DFT results

- lone yttrium adatom on monolayer MoTe₂: transition-state theory on PBEsol with r2SCAN+rVV10's prefactor (remark: the same calculation in r2SCAN+rVV10 missed its lab check on barriers; a closer site of lower spin may have been missed) rate constant k_hop(25 °C) per path, easiest direction 12000 s⁻¹, rate constant k_hop(100 °C) per path, easiest direction 580000 s⁻¹, rate constant k_hop(250 °C) per path, easiest direction 4.6e+07 s⁻¹, rate constant k_hop(400 °C) per path, easiest direction 5.3e+08 s⁻¹